{"compound": "rhombohedral Al₅N₂As₂Sb", "space_group": "R3m, No. 160", "method": "PET-OMAD-S (machine-learned potential)", "bulk modulus [GPa]": 77}